Simulation summary

1. monoclinic Cr$_{10}$CuMn [C2/m]: r2SCAN+rVV10 (remark: doubtful) magnetization M 0.98 μ_B/atom